Formula & Symmetry & System & measured & Theory & Remark & Result \\
\hline
Al$_{2}$Si$_{2}$O$_{7}$ & C2/m & - & Al2Si2O7 (metakaolinite): formation enthalpy -792.7 kcal/mol (298 K) & DFT-LDA & doubtful: it includes the strain energy of another functional's geometry & formation enthalpy -3.25 eV atom⁻¹ \\
MoWV$_{2}$ & Fm$\bar{3}$m & at 3 GPa & - & DFT-LDA & without LO-TO splitting & highest phonon wavenumber at q = 0 (without LO–TO splitting) 304 1/cm \\
MoHgO$_{4}$ & C2/c & - & - & HSE06 hybrid DFT & - & theoretical E$_{g}$ (direct) 3.803 eV \\
VN$_{2}$S$_{6}$ & R3 & - & - & rVV10 & without LO-TO splitting & highest phonon wavenumber at q = 0 (without LO–TO splitting) 705 1/cm \\